Computed values

Experiment gives CdS (wurtzite, zincblende) an electron mass of 0.21 m_e (300 K). We ran r²SCAN+D3(BJ) on cadmium(II) sulfide (CdS) in No. 166 and found that its mean electron mass is 0.15 m_e.